Calculations on the homogeneous gas-phase silylation step ReF₆ + Si₂Cl₆ → Re(SiCl₃)F₅ + SiCl₃F with ωB97M-V//ωB97X-D3(BJ) yield an Eckart transmission coefficient for the highest-energy transition state at 100 °C of 1.1, an Eckart transmission coefficient for the highest-energy transition state at 200 °C of 1, an Eckart transmission coefficient for the highest-energy transition state at 300 °C of 1 and an Eckart transmission coefficient for the highest-energy transition state at 400 °C of 1. With ωB97M-V//ωB97X-D3(BJ), we obtain for the gas-phase oxidative addition MoHCp(CO)2 + H2 → MoH3Cp(CO)2 an Eckart transmission coefficient for the highest-energy transition state at 100 °C of 1, an Eckart transmission coefficient for the highest-energy transition state at 200 °C of 1, an Eckart transmission coefficient for the highest-energy transition state at 300 °C of 1 and an Eckart transmission coefficient for the highest-energy transition state at 400 °C of 1. Calculations on the gas-phase ligand exchange Pt(CH3)3Cp + AlCl3 → Pt(CH3)3Cl + AlCpCl2 with ωB97M-V//ωB97X-D3(BJ) yield an Eckart transmission coefficient for the highest-energy transition state at 100 °C of 1, an Eckart transmission coefficient for the highest-energy transition state at 200 °C of 1, an Eckart transmission coefficient for the highest-energy transition state at 300 °C of 1 and an Eckart transmission coefficient for the highest-energy transition state at 400 °C of 1. With ωB97M-V//ωB97X-D3(BJ), we obtain for the gas-phase protolysis Rh(CH2CHCH2)3 + PH3 → Rh(CH2CHCH2)2(PH2) + CH3CHCH2 an Eckart transmission coefficient for the highest-energy transition state at 100 °C of 4.3, an Eckart transmission coefficient for the highest-energy transition state at 200 °C of 2.4, an Eckart transmission coefficient for the highest-energy transition state at 300 °C of 1.8 and an Eckart transmission coefficient for the highest-energy transition state at 400 °C of 1.5. Calculations on Al(CH₃)₂Cl + BCl₃ → Al(CH₃)Cl₂ + BCl₂CH₃ (gas-phase ligand exchange) with ωB97M-V//ωB97X-D3(BJ) yield an Eckart transmission coefficient for the highest-energy transition state at 100 °C of 1.1, an Eckart transmission coefficient for the highest-energy transition state at 200 °C of 1, an Eckart transmission coefficient for the highest-energy transition state at 300 °C of 1 and an Eckart transmission coefficient for the highest-energy transition state at 400 °C of 1. Calculations on the abstraction Ta(CH₃)₃Cl₂(g) + GeH₃(g) → Ta(CH₃)₃Cl(g) + GeH₃Cl(g) with ωB97M-V//ωB97X-D3(BJ) (remark: a structure keeps a stray imaginary mode) yield an Eckart transmission coefficient for the highest-energy transition state at 100 °C of 1, an Eckart transmission coefficient for the highest-energy transition state at 200 °C of 1, an Eckart transmission coefficient for the highest-energy transition state at 300 °C of 1 and an Eckart transmission coefficient for the highest-energy transition state at 400 °C of 1. With ωB97M-V//ωB97X-D3(BJ), we obtain for the gas-phase oxidative addition Ru(cod)(CO)2 + CH4 → RuH(CH3)(cod)(CO)2 (cod: 1,5-cyclooctadiene) an Eckart transmission coefficient for the highest-energy transition state at 100 °C of 2, an Eckart transmission coefficient for the highest-energy transition state at 200 °C of 1.5, an Eckart transmission coefficient for the highest-energy transition state at 300 °C of 1.3 and an Eckart transmission coefficient for the highest-energy transition state at 400 °C of 1.2. Calculations on the gas-phase oxidative addition TaHCp2 + N2H4 → TaH(NH2)2Cp2 with ωB97M-V//ωB97X-D3(BJ) yield a tunneling factor κ from the Eckart model at 100 °C for the triplet pathway's highest transition state of 6500, a tunneling factor κ from the Eckart model at 200 °C for the triplet pathway's highest transition state of 39, a tunneling factor κ from the Eckart model at 300 °C for the triplet pathway's highest transition state of 7.2 and a tunneling factor κ from the Eckart model at 400 °C for the triplet pathway's highest transition state of 3.6. With ωB97M-V//ωB97X-D3(BJ), we obtain for WH₂(CH₃)₄ + H₂ → WH₃(CH₃)₃ + CH₄ (gas-phase protonolysis) an Eckart transmission coefficient for the highest-energy transition state at 100 °C of 1.8, an Eckart transmission coefficient for the highest-energy transition state at 200 °C of 1.4, an Eckart transmission coefficient for the highest-energy transition state at 300 °C of 1.3 and an Eckart transmission coefficient for the highest-energy transition state at 400 °C of 1.2. Calculations on the gas-phase silylation Co(EtCp)2 + SiH4 → Co(EtCp)(SiH3) + EtCpH (EtCpH: 1-ethylcyclopentadiene) with ωB97M-V//ωB97X-D3(BJ) yield a Eckart tunneling factor at the highest transition state (100 °C, doublet path) of 0.75, a Eckart tunneling factor at the highest transition state (200 °C, doublet path) of 0.77, a Eckart tunneling factor at the highest transition state (300 °C, doublet path) of 0.78 and a Eckart tunneling factor at the highest transition state (400 °C, doublet path) of 0.80. Calculations on the gas-phase protolysis Ta((CH3)3CN)(N(CH3)2)3 + CH3OH → Ta((CH3)3CN)(N(CH3)2)2(CH3O) + HN(CH3)2 with ωB97M-V//ωB97X-D3(BJ) yield an Eckart transmission coefficient for the highest-energy transition state at 100 °C of 1, an Eckart transmission coefficient for the highest-energy transition state at 200 °C of 1, an Eckart transmission coefficient for the highest-energy transition state at 300 °C of 1 and an Eckart transmission coefficient for the highest-energy transition state at 400 °C of 1. Calculations on the gas-phase ligand exchange Ir(EtCp)(cod) + AlH3 → IrH(cod) + AlH2(EtCp) (cod: 1,5-cyclooctadiene) with ωB97M-V//ωB97X-D3(BJ) yield an Eckart transmission coefficient for the highest-energy transition state at 100 °C of 1, an Eckart transmission coefficient for the highest-energy transition state at 200 °C of 1, an Eckart transmission coefficient for the highest-energy transition state at 300 °C of 1 and an Eckart transmission coefficient for the highest-energy transition state at 400 °C of 1. Calculations on the gas-phase abstraction Cu(hfac)(cod) + H → Cu(cyclo[CH2CH2CHCHCH2CHCHCH])(hfac) + H2 (cod: 1,5-cyclooctadiene, hfac: hexafluoroacetylacetonate) with ωB97M-V//ωB97X-D3(BJ) yield an Eckart transmission coefficient for the highest-energy transition state at 100 °C of 3.6, an Eckart transmission coefficient for the highest-energy transition state at 200 °C of 2.2, an Eckart transmission coefficient for the highest-energy transition state at 300 °C of 1.7 and an Eckart transmission coefficient for the highest-energy transition state at 400 °C of 1.5. Calculations on the oxidative addition reaction Ir(CH₂CHCH₂)(CO)₃ + N₂H₄ → Ir(CH₂CHCH₂)(NH₂)₂(CO)₃ in the gas phase with ωB97M-V//ωB97X-D3(BJ) yield an Eckart transmission coefficient for the highest-energy transition state at 100 °C of 1.4, an Eckart transmission coefficient for the highest-energy transition state at 200 °C of 1.2, an Eckart transmission coefficient for the highest-energy transition state at 300 °C of 1.1 and an Eckart transmission coefficient for the highest-energy transition state at 400 °C of 1.1. Calculations on the vapor-phase oxidative addition reaction between Ir(acac)(CO)₂ and PH₃ yielding IrH(acac)(PH₂)(CO)₂ (acac: acetylacetonate) with ωB97M-V//ωB97X-D3(BJ) yield an Eckart transmission coefficient for the highest-energy transition state at 100 °C of 1, an Eckart transmission coefficient for the highest-energy transition state at 200 °C of 1, an Eckart transmission coefficient for the highest-energy transition state at 300 °C of 1 and an Eckart transmission coefficient for the highest-energy transition state at 400 °C of 1. With ωB97M-V//ωB97X-D3(BJ), we obtain for the gas-phase protolysis NbF2I3 + HI → NbFI4 + HF an Eckart transmission coefficient for the highest-energy transition state at 100 °C of 1.6, an Eckart transmission coefficient for the highest-energy transition state at 200 °C of 1.3, an Eckart transmission coefficient for the highest-energy transition state at 300 °C of 1.2 and an Eckart transmission coefficient for the highest-energy transition state at 400 °C of 1.2.